When MnFe4Pt4Ni in #99 is calculated with WC (remark: not the ground state), the DOS near EF (about ±0.4 eV) is 0.790 states/eV per atom, the electron spin polarization in an energy window around EF is -44.01 % and the largest local magnetic moment (spin contribution) is 3.512 μ_B.
When 1T-NbSe2 in P-3m1 is calculated with GFN1-xTB (tight binding), the DOS near EF (about ±0.4 eV) is 1.030 states/eV per atom.
We ran OFR2 on Pt substituting for Ir (6-fold site) in La3Ir7Pd2 in C2/m (1 in 21) and found that its DOS near EF (about ±0.4 eV) is 0.783 states/eV per atom.
We ran DFT (PBEsol) on V7SiAl4C4 in #39 (long dopant–dopant distance) and found that its DOS near EF (about ±0.4 eV) is 0.540 states/eV per atom and its pairwise interaction energy ΔE_int (positive = repulsive) is -0.053 eV.
We ran PBEsol+U on SrCuTeO6 in #149 and found that its DOS near EF (about ±0.4 eV) is 0.311 states/eV per atom, its electron spin polarization in an energy window around EF is 87.00 % and its largest local magnetic moment (spin contribution) is 0.559 μ_B.
We ran HSE06 hybrid DFT on a neutral Mg vacancy in SrMg2Au4Al in R-3m (32-atom cell) and found that its DOS near EF (about ±0.4 eV) is 0.308 states/eV per atom.
We ran r²SCAN+SOC on SrGaSi in #187 and found that its DOS near EF (about ±0.4 eV) is 0.330 states/eV per atom.
We ran MS1 on V_{Ru} (q = 0) (14-fold site) in TiRu4NiAl2 in #166 (supercell of 32 atoms) and found that its DOS near EF (about ±0.4 eV) is 0.607 states/eV per atom.
We ran HSEsol on Co8Pt in I4/mmm (remark: doubtful: the cells may be in different spin or electronic states, so their differences needn't come from the stated change) and found that its DOS near EF (about ±0.4 eV) is 0.424 states/eV per atom, its electron spin polarization in an energy window around EF is -61.29 % and its largest local magnetic moment (spin contribution) is 2.072 μ_B.
We ran DFT (PBEsol) on 1T-titanium ditelluride and found that its DOS near EF (about ±0.4 eV) is 0.540 states/eV per atom.
When In_{Pd} in palladium diselenide in #205 (on 1 of 8 sublattice sites) is calculated with HSE06 hybrid DFT, the DOS near EF (about ±0.4 eV) is 0.426 states/eV per atom.
We ran r2SCAN meta-GGA on Pd substituting for Cu in SrCuO2 in Cmcm (1 in 8) and found that its DOS near EF (about ±0.4 eV) is 0.175 states/eV per atom.